First-principles data

Formula & Space group & System & Method & Remark & Result \\
\hline
clean (110) surface of molybdenum & - & surface Mo atom (bonded to 10 Mo, and to F of the adsorbate; level with the adsorbate-free surface's top heavy atom; one of 9 alike) beside reacted MoF6 (split into F4Mo (on Mo) and 2 × F (on Mo)), surface coverage 0.89 nm⁻² & r2SCAN+rVV10 & other products may be lower & shortest bond length Mo-Mo 2.63 Å; longest bond length Mo-Mo 3.17 Å; bond length Mo-F (to the adsorbate) 2.28 Å \\
amorphous InGaZnO4 (cooled at 3 K/ps) & - & O atom (bonded to 3 In and 1 Zn; 3.37 Å from the defect) at an O vacancy holding two H (charge 0; as two H on metals; the missing O was bonded to 2 In and 1 Ga; nearest metals Ga at 1.9 Å, In at 2.0 Å, In at 2.5 Å, Zn at 3.1 Å and Ga at 3.4 Å) & LAK on r2SCAN geometries & such values missed their lab check; a learned potential made the glass & quadrupole coupling C_Q of ¹⁷O 2.47 MHz \\
titanium(III) nitride (TiN) & Fm-3m, no. 225 & close-packed B-type step (triangular microfacet) on the N-terminated (111) surface, 1 ML step without reconstruction, from vicinal (332) (w$_{terrace}$ = 13.8 Å), 2nd most stable step-edge termination at mid-range μ in PBEsol, CN_min = 2 (N), ΔN_N = +0.33 per period referenced to bulk and terraces & GGA-PBEsol & may include a rearrangement that the flat terrace's cell can't make & lowering of the step energy by relaxation (per period) 206 meV \\
amorphous SiN:H containing 20 at.% hydrogen (modeled as Si$_{44}$N$_{62}$H$_{26}$) & - & reaction Si-N + HF → Si-F + H-N of one molecule with one Si-N bond, at one 1.79 Å bond picked for a low transition state, with the attacked Si bonded to 1 H and 3 N, and the leaving N to 1 H and 2 Si at angles of 109° and 136° to the bond & r2SCAN+rVV10 & this method missed its lab check on reaction energies; the glass is a bond-switching model; the molecule falls apart with no barrier & reaction energy (from the free gas and the empty glass, negative if favourable) -1.80 eV \\
a free-standing (112) film of 8 cation layers cut from tetragonal (P42/nmc) HfO2 & - & indexed on a 3.6 × 3.6 × 5.2 Å cell, with 3 NH3 taken up on each face per 36 Å² cell & one-shot HSE06 on r2SCAN+rVV10 orbitals and geometries & not checked against measurements; the film left that phase as it relaxed, and what it became depends on the search; some molecules are loosely bound and turn easily; sensitive to the arrangement of H; the k-mesh can miss a band edge & ionisation energy (mean of both faces) 5.80 eV; electron affinity (mean of both faces) 0.77 eV; calculated band gap (counting any surface states) 5.04 eV \\
an O vacancy in amorphous Ga-Zn oxide (Ga:Zn = 1:1) & - & 162-atom sample no. 2 & HSE06 + transition-state theory with r2SCAN prefactors & a learned potential made the glass; not checked against measurements; corrected for the glass's own relaxation & log10 of the defect's diffusivity in cm²/s (at 100 °C, Fermi level at the conduction band minimum, with trapping at charge 0) -25.7; log10 of the defect's diffusivity in cm²/s (at 200 °C, Fermi level at the conduction band minimum, with trapping at charge 0) -20.7; log10 of the defect's diffusivity in cm²/s (at 300 °C, Fermi level at the conduction band minimum, with trapping at charge 0) -17.5; log10 of the defect's diffusivity in cm²/s (at 400 °C, Fermi level at the conduction band minimum, with trapping at charge 0) -15.2 \\
a-Si$_3$N$_4$ surface bearing 4.3 NH$_2$ groups and 4.3 NH groups per nm² & - & reaction N-H* + SiH3(NiPr2) → N-SiH2(NiPr2)* + H2 (SiH3(NiPr2) = (diisopropylamino)silane), 1.16 nm² surface unit cell & HSE06-D3(BJ)//r2SCAN+rVV10 & not checked against measurements; its edge-sharing tetrahedra may be unusually reactive; one patch of a glass that a learned potential made; the slab has a lower form & reaction energy (from the separated reactants to the adsorbed products) -0.97 eV; reaction energy (from the separated reactants to the separated products) -0.91 eV; reaction energy (from the separated reactants to the separated products, with the surface annealed) -1.17 eV; desorption energy of the gaseous product 0.06 eV \\
amorphous Si$_{42}$C$_{10}$O$_{64}$ cell representing H-free SiOC with 9 at.% C & - & reaction Si-C + NH3 → Si-NH2 + H-C of one molecule with one Si-C bond, for cleavage of one typical Si–C bond of length 1.89 Å, Si center bound to 2 O and 2 C, departing C bound to 4 Si, angles at C of 84°, 103° and 112° to the bond & r2SCAN+rVV10 & this method missed its lab check on reaction energies; the glass is a bond-switching model; other bonds change too & free energy of reaction (each gas at 1 bar, 25 °C) 1.52 eV; free energy of reaction (each gas at 1 bar, 400 °C) 2.23 eV; free energy of reaction (each gas at 1 bar, 900 °C) 3.14 eV \\
magnesium at the coincidence-lattice interface between the (111) face of Cu and the (0001) face of Ti & - & 1 solute per 0.66 nm², 4:3 surface unit cell match, twist angle 30°, Ti strain -0.6% and -0.6% & r²SCAN & not checked against measurements; an idealized interface, with no sites tried inside the Ti; the conductor would break within itself first & free-surface segregation energy from a substitutional site in bulk Cu (negative if bound) (solute on the Cu fracture surface) -0.60 eV \\
C$_2$H$_2$* → 2 CH* on Si-terminated Mo$_5$Si$_3$(110) & - & - & harmonic transition-state theory on r2SCAN+rVV10//rev-vdW-DF2 & the same calculation in rev-vdW-DF2 missed its lab check on barriers & log10 of the forward rate constant in s⁻¹ (200 °C) -4.1; log10 of the forward rate constant in s⁻¹ (300 °C) -1.0; log10 of the forward rate constant in s⁻¹ (400 °C) 1.1; log10 of the backward rate constant in s⁻¹ (300 °C, per site at unit coverages) -1.3; log10 of the reaction probability per collision from the gas (300 °C) 0.0 \\
4H-SiC & P63mc & P on C's site next to interstitial N, 4H polytype, charge 0, on the C site with 4 Si at 1.88 to 1.90 Å, atom: Si with 3 C at 1.87 to 2.05 Å, 1 N at 2.06 Å and 1 P at 2.14 Å, 2.1 Å from the defect & r²SCAN & - & Bader charge of Si (ground state) 2.68 e; change in the Bader charge of Si (from the perfect crystal) -0.06 e \\
atomic N adsorbed on Ge(100)-(2×1), with one OH and one H on each dimer, and every OH on the same side of the row & - & coverage 0.78 per nm², reacted: NH (with H from the surface, on Ge) & HSE06-D3//r2SCAN+rVV10 & not checked against measurements; other products may be lower & reactive adsorption energy from the gas (negative if exothermic) -3.93 eV \\
a-In-Zn-O (cation ratio In:Zn = 1:2) & - & O atom (bonded to 1 In and 2 Zn at 1.90 to 2.04 Å), quenched structure 2, no defects & r2SCAN with semicore states & such values missed their lab check; a learned potential made the glass; the sign means little, as η is near 1 & quadrupole coupling C_Q of ¹⁷O 4.77 MHz \\
Nb adatom on Al/Nb-terminated D022 Al3Nb(112) & - & unreconstructed & RPBE + transition-state theory with r2SCAN vibrations & the same calculation in r2SCAN missed its lab check on pure metals' adatoms; its lowest form is Nb on Al's site plus Al adatom; a lower path may exist; uses lower magnetic states in which it wasn't relaxed & log10 of the defect's own diffusion coefficient in cm²/s at 300 °C (along [11-1]) -14.6; log10 of the surface mass-transport diffusivity δD in cm³/s at 100 °C (along [11-1], stoichiometric crystal) -54.7; log10 of the surface mass-transport diffusivity δD in cm³/s at 300 °C (along [11-1], stoichiometric crystal) -38.8; log10 of the surface mass-transport diffusivity δD in cm³/s at 400 °C (along [11-1], stoichiometric crystal) -34.3 \\
the reaction CH2N* → HCN* + H* on Ru(10-15) & - & - & optB88-vdW//rev-vdW-DF2 & the same calculation in rev-vdW-DF2 missed its lab check & activation barrier from the adsorbed reactant 0.29 eV \\
gaseous Pd(allyl)⁻ & - & singlet, rearranged, anion of: (allyl)palladium & ωB97X-D3(BJ) & - & Hirshfeld charge on the Pd atom -0.23 e \\
single gas-phase pair of neutral Si and Hg atoms & - & lowest-energy state found, zero impact parameter, as a function of c.m. collision energy & scalar-relativistic ωB97M-V & not checked against measurements & distance of closest approach (at 1000 eV) 0.582 Å; distance of closest approach (at 3000 eV) 0.4067 Å \\
cobalt monoaluminide (CoAl) & Pm-3m, no. 221 & freestanding 1.4-nm-thick (110)-oriented thin film, number of atomic layers N = 7 & r2SCAN on rescaled PBEsol geometries & not checked against measurements & excess energy over the bulk crystal (0 K) 0.244 eV/atom; excess energy per nominal surface area (0 K) 2.43 J/m² \\
gas-phase dissociative ionization e⁻ + BH3(NHMe2) → BH3⁺ + HNMe2 + 2 e⁻ & - & - & CCSD(T)//ωB97X-D3(BJ) & not checked against measurements & thermochemical threshold energy at 0 K 13.51 eV \\
interstitial C defect in the near-interface region of a SiO$_2$/4H-SiC(11-20) stack & - & 0.9 Å into the 4H-SiC from interface 1, bonded to 1 C + 2 Si at charge +2, bonded to 1 C + 3 Si at charge -2 & HSE & one site in one model; one charge is only metastable; a lower state of another sort isn't counted; not converged with the cell's size; this method missed its lab check; includes rebonding & vertical level above valence band of 4H-SiC (charge -2 to -1) 2.54 eV; relaxation energy after the vertical transition (charge -2 to -1) 0.87 eV; mass-weighted displacement ΔQ between the charge states (-1/-2) 3.9 amu^½ Å \\
scission of surface-bound CH$_3$NH$_2$ into surface-bound CH$_3$ and NH$_2$ on the Al/Ir termination of IrAl(110) & - & - & harmonic transition-state theory on r2SCAN+rVV10//rev-vdW-DF2 & the same calculation in rev-vdW-DF2 missed its lab check on barriers & log10 of the forward rate constant in s⁻¹ (200 °C) -7.7; log10 of the forward rate constant in s⁻¹ (300 °C) -3.8; log10 of the forward rate constant in s⁻¹ (400 °C) -1.1; log10 of the backward rate constant in s⁻¹ (300 °C, per site at unit coverages) -5.4; log10 of the reaction probability per collision from the gas (300 °C) -9.9 \\
column-ordered Sc-substituted AlN (33.3% of cations, whole columns along c) in the layered hexagonal structure with the buckling fixed at zero & - & σ = 0, Al$_{32}$Sc$_{16}$N$_{48}$ supercell & r²SCAN & - & lattice constant a 3.424 Å; lattice constant c 4.325 Å \\
antipolar Pbca polymorph of Hf$_{0.5}$Zr$_{0.5}$O$_2$ co-substituted with lanthanum (12.5% of metal sites) and titanium (6.25% of metal sites) and compensated by oxygen vacancies (3.12% of oxygen sites) & - & zero external stress, random alloy modelled by one Hf$_{13}$Zr$_{13}$La$_4$Ti$_2$O$_{62}$ SQS & r²SCAN & not checked against measurements & shortest edge of the pseudocubic cell 5.087 Å; middle edge of the pseudocubic cell 5.169 Å; longest edge of the pseudocubic cell 5.292 Å \\
SbOCl(OH)$_4$²⁻ ion in water solution & - & singlet with an octahedral ligand arrangement & ωB97M-V/SMD//B3LYP-D4 with no outer waters & - & intrinsic atomic orbital charge on Sb 2.23 e; intrinsic atomic orbital charge on the Cl ligand -0.64 e; intrinsic atomic orbital charge on the oxo ligand -1.24 e; mean intrinsic atomic orbital charge per hydroxide ligand -0.59 e; intrinsic atomic orbital charge on the most positive H 0.386 e \\
monoclinic ZrO$_2$, space group P21/c, doped with barium (9.38% of cation sites) and containing 4.69% compensating oxygen vacancies & - & zero external stress, random alloy modelled by one Zr$_{29}$Ba$_3$O$_{61}$ SQS & HSE & not checked against measurements & mean optical permittivity 4.40 \\
one Cr atom on free-standing monolayer InSe with one Se vacancy in the upper face & - & - & RPBE on r2SCAN+rVV10 geometries & the same calculation in r2SCAN+rVV10 missed its lab check & binding energy (at its deepest site, against the free atom, positive if bound) 2.31 eV; energy relative to the free atom (at the transition state for passing through) -0.74 eV; energy relative to an adatom on the pristine sheet (at its deepest site) -1.21 eV; energy relative to an adatom on the pristine sheet (at the transition state for passing through) 0.35 eV \\
clean AlN(10-10) surface & - & F atom (in F3S; bonded to S; one of 3 alike) of reacted SF6 (split into F3S (on N) and 3 × F (on Al)), surface coverage 1.08 nm⁻² & PBEsol ΔSCF on r2SCAN+rVV10 geometries & not checked against measurements; other products may be lower; less sure, as electrons probably drifted into a level that the hole pulls down & core-level F 1s binding-energy shift (relative to F bonded to S in gaseous SF6) -0.76 eV \\
reaction Rh(acac)3* → Rh(CH3C(O)CHC(CH2)O)(acac)2* + H* on Rh(111) precovered with 3.8 CO per nm² & - & 1.57 nm² cell, acac: acetylacetonate & optB88-vdW//rev-vdW-DF2 & the same calculation in rev-vdW-DF2 missed its lab check on clean surfaces' barriers; the barrier may be too high, as the path starts above the reactants' lowest state & activation barrier from the adsorbed reactant 0.52 eV; energy of the transition state less that on the clean surface, both relative to the gas -0.62 eV \\
amorphous Ga-Zn oxide (Ga:Zn = 2:1) & - & O atom (bonded to 2 Ga and 1 Zn; 2.44 Å from the defect) at interstitial H (charge -1; as a hydroxyl; nearest metals Ga at 2.5 Å, Ga at 2.5 Å, Zn at 2.6 Å, Zn at 2.7 Å and Ga at 3.1 Å) & r²SCAN & such values missed their lab check; a learned potential made the glass; metals trap two of the electrons, and in HSE06 such forms are almost never as stable as charge +1; includes a lasting rearrangement of the glass & quadrupole coupling C_Q of ¹⁷O 5.07 MHz; field-gradient asymmetry η 0.40 \\
hydroxylated α-Al2O3(0001), with 15.3 bridging OH per nm² & - & C atom (in C4H12N2Zr; bonded to 3 H and N; one of 4 alike) of the adsorbed product of the step O-H* + O-Zr(NMe2)3* → (O)2Zr(NMe2)2* + HNMe2 (earlier: Zr(NMe2)4 binds at O-H and loses NMe2 as HNMe2), coverage 0.73 per nm² & HSE06 ΔSCF on r2SCAN+rVV10 geometries & not checked against measurements; the product may have lower forms & core-level C 1s binding-energy shift (relative to C bonded to 3 H and N in gaseous Zr(NMe2)4) -1.21 eV \\
amorphous indium gallium zinc oxide with an atomic ratio of In:Ga:Zn = 1:2:1 & - & Zn atom (bonded to 4 O; 3.62 Å from the defect) at an O vacancy holding two H (charge +2; as one H on metal and a hydroxyl; the missing O was bonded to 1 In, 2 Ga and 1 Zn; nearest metals Ga at 1.7 Å, Ga at 2.2 Å, In at 2.4 Å, Zn at 2.5 Å and Zn at 3.6 Å) & HSE06 on r2SCAN geometries & such values missed their lab check; a learned potential made the glass & quadrupole coupling C_Q of ⁶⁷Zn -22.2 MHz \\
CHCHCC on a C54 TiSi$_2$(131) surface terminated by both Si and Ti atoms (indexed with a < b < c) & - & - & rev-vdW-DF2 & - & net Bader charge on the adsorbate -2.93 e; work function change on adsorption (one adsorbate per 1.11 nm²) 0.08 eV; highest harmonic wavenumber of the adsorbate 3057 cm-1 \\